DFT results

formula; system; functional; remark; C_Q(¹¹⁵In) [MHz]
amorphous InGaZnO4 of low density (5.24 g/cm³); In atom (bonded to 6 O at 2.13 to 2.37 Å), defect-free, quenched sample 8; r2SCAN with semicore states; "such values missed their lab check, which had only other elements; a learned potential made the glass"; 158